Simulation summary

Sn3Ge2 (Cm, monoclinic), neutral point defect V_Sn (site 2 of 6), Ge-rich limit, 30-atom supercell / mBEEF (remark: doubtful: it includes the strain energy of another functional's geometry) / formation energy: 2.24 eV
TeSe2 (C2, monoclinic), neutral point defect V_Se, Te-rich limit, 24-atom supercell / r²SCAN+D3(BJ) / formation energy: 1.15 eV
BaOsFeO6 (P312, trigonal), neutral point defect Fe_i, 27-atom supercell, referenced to the pure elements / PBEsol (remark: doubtful) / formation energy: -0.28 eV
TaW2MoAs6 (Cm, monoclinic), neutral point defect Ta_As (next to 1 As, 1 Mo, 2 Ta and 1 W), 30-atom supercell, referenced to the pure elements / PET-MAD-S 1.6 (machine-learned potential) / formation energy: 1.87 eV
Nb2MoAl3N6 (P3m1, trigonal), neutral point defect H_i, 48-atom supercell, referenced to the pure elements / PBEsol (remark: doubtful: the cells may differ in a second way, such as a distortion that only some of them made, so their differences needn't come from the stated change) / formation energy: -0.57 eV
In5P2Sb3 (Cm), neutral Sb-on-In antisite (site 3 of 5), 40-atom cell, from the pure elements / PET-OMat-S (machine-learned potential) / formation energy: 1.15 eV
HfZrS2Se2 (P2/m), neutral Hf interstitial, 24-atom cell, from the pure elements / r²SCAN+D3(BJ) (remark: doubtful) / formation energy: -1.52 eV
Tl2MnSnTe4 (I-42m, tetragonal), neutral point defect V_Mn, 32-atom supercell, referenced to the pure elements / PBEsol (remark: not the ground state) / formation energy: 0.78 eV
Ga7AlN6P2 (P3m1, trigonal), neutral point defect Al_i, 48-atom supercell, referenced to the pure elements / HSE06 (remark: doubtful: it includes the strain energy of another functional's geometry) / formation energy: 0.99 eV
chalcopyrite CuTlS2 (I-42d), neutral Tl-on-S antisite, 32-atom cell, from the pure elements / PBEsol+D3 (remark: doubtful: it includes the strain energy of another functional's geometry) / formation energy: 1.12 eV
InGa5As3Sb3 (Pm), neutral Sb vacancy (next to 4 Ga), 24-atom cell, from the pure elements / SCAN+rVV10 (remark: doubtful: it includes the strain energy of another functional's geometry) / formation energy: 2.68 eV
Sr2CdO3 (Immm, orthorhombic), neutral point defect Cd_Sr, 30-atom supercell, referenced to the pure elements / HSE06 / formation energy: 3.49 eV